First-principles data

crystal & space group & case & method & remark & result \\
\hline
α-quartz silicon(IV) oxide & - & Si-site Au, charge -2, spin 1/2, about C1 symmetry, nucleus: O with 1 Si at 1.57 Å and 1 Au at 1.97 Å, 1.97 Å from the atom with the most spin, the lower in isotropic coupling's size of 2 such & r2SCAN on HSE06 geometries & - & quadrupolar coupling constant χ of oxygen-17 -4.75 MHz; Voronoi spin population of the atom 0.064 electrons \\
InGaZnO4 & P2/m & P on O's site, Ga and Zn ordered in rows, charge +2, spin 1/2, on the O site with 2 Ga and 2 Zn at a mean 2.03 Å, about C1 symmetry, nucleus: O with 1 P at 1.61 Å and 1 In at 2.20 Å, 1.61 Å from the atom with the most spin & PBEsol on HSE06 geometries & this charge is never the stable one; the sign means little, as η is near 1 & quadrupolar coupling constant χ of oxygen-17 -5.84 MHz \\
rutile germanium(IV) oxide & P4$_2$/mnm & Ge vacancy defect neighboring the H interstitial, charge -2, spin 1/2, about Cs symmetry, nucleus: O with 2 Ge at 1.78 Å, 2.79 Å from the atom with the most spin, mean of 2 alike & r2SCAN on HSE06 geometries & the sign means little, as η is near 1 & quadrupolar coupling constant χ of oxygen-17 -6.37 MHz \\
sinoite (disilicon dinitride oxide) & - & Si vacancy defect, charge +1, spin 1/2, about C1 symmetry, nucleus: O with 1 Si at 1.64 Å, with the most spin & r2SCAN on HSE06 geometries & the state is in doubt & quadrupolar coupling constant χ of oxygen-17 -12.1 MHz; Voronoi spin population of the atom 0.735 electrons \\
m-zirconium(IV) oxide & - & Zr-site Ge, charge +1, spin 1/2, about C1 symmetry, nucleus: O with 4 Zr at 2.15 to 2.29 Å, 2.53 Å from the atom with the most spin & HSE06 hybrid DFT & the sign means little, as η is near 1 & quadrupolar coupling constant χ of oxygen-17 -0.59 MHz; η 0.96 \\
cubic diindium trioxide & - & O-site N neighboring In-site Si, charge +1, spin 1/2, on the In site with 6 O at a mean 2.19 Å, about C1 symmetry, nucleus: O with 1 Si at 1.68 Å and 2 In at 2.47 to 2.48 Å, 2.74 Å from the atom with the most spin & r2SCAN on HSE06 geometries & this charge is never the stable one & quadrupolar coupling constant χ of oxygen-17 -4.49 MHz; Voronoi spin population of the atom 0.041 electrons \\
ferroelectric orthorhombic hafnium(IV) oxide & - & O vacancy defect, charge +1, spin 1/2, on the O site with 3 Hf at a mean 2.10 Å, about C1 symmetry, nucleus: O with 4 Hf at 2.12 to 2.29 Å, 2.12 Å from the atom with the most spin & r2SCAN on HSE06 geometries & the electron may be partly the host's own & quadrupolar coupling constant χ of oxygen-17 -1.17 MHz; Voronoi spin population of the atom 0.014 electrons \\
β-gallium sesquioxide & C2/m & Ga-site Mg neighboring the H interstitial, charge +1, spin 1/2, on the Ga site with 6 O at a mean 2.00 Å, about C1 symmetry, nucleus: O with 3 Ga at 1.84 to 1.97 Å, 3.04 Å from the atom with the most spin & r2SCAN on HSE06 geometries & - & quadrupolar coupling constant χ of oxygen-17 4.17 MHz; Voronoi spin population of the atom 0.041 electrons \\
HfSiO4 & I41/amd & vacancy of O next to a vacancy of Si, charge -3, spin 1/2, about Cs symmetry, nucleus: O with 1 Si at 1.62 Å and 2 Hf at 2.14 to 2.24 Å, 2.14 Å from the atom with the most spin & DD-PBE0 on HSE06 geometries & the sign means little, as η is near 1 & quadrupolar coupling constant χ of oxygen-17 -2.88 MHz \\
magnesium monoxide (MgO) & - & O-site C, charge 0, spin 1, about D3d symmetry, nucleus: O with 6 Mg at 2.10 to 2.14 Å, 2.97 Å from the atom with the most spin, mean of 6 alike & r2SCAN on HSE06 geometries & - & quadrupolar coupling constant χ of oxygen-17 0.33 MHz; Voronoi spin population of the atom 0.040 electrons \\
sapphire (aluminum(III) oxide) & - & Al vacancy defect, charge -2, spin 1/2, about C1 symmetry, nucleus: O with 4 Al at 1.86 to 2.04 Å, 2.5 Å from the atom with the most spin & r2SCAN on HSE06 geometries & the sign means little, as η is near 1 & quadrupolar coupling constant χ of oxygen-17 -0.93 MHz \\
zinc monoxide (ZnO) & - & O-site N neighboring a Zn vacancy defect, charge -2, spin 1/2, about Cs symmetry, nucleus: O with 4 Zn at 1.95 to 1.99 Å, 3.26 Å from the atom with the most spin, mean of 2 alike & r2SCAN on HSE06 geometries & - & quadrupolar coupling constant χ of oxygen-17 0.52 MHz; Voronoi spin population of the atom -0.002 electrons \\
rutile TiO2 & P42/mnm & Al on Ti's site, charge 0, spin 1/2, about C1 symmetry, nucleus: O with 3 Ti at 1.90 to 2.02 Å, 2.77 Å from the atom with the most spin, mean of 2 alike & HSE06 hybrid DFT & the sign means little, as η is near 1 & quadrupolar coupling constant χ of oxygen-17 1.71 MHz; η 0.90 \\
monoclinic hafnium zirconate (HfZrO$_4$) & Pc & native O interstitial, polar orthorhombic phase, Hf and Zr in alternate (001) planes, charge +1, spin 1/2, about C1 symmetry, nucleus: O with 2 Hf at 2.06 to 2.10 Å and 1 Zr at 2.19 Å, 3.4 Å from the atom with the most spin & r2SCAN on HSE06 geometries & this charge is never the stable one & quadrupolar coupling constant χ of oxygen-17 1.68 MHz; Voronoi spin population of the atom 0.030 electrons \\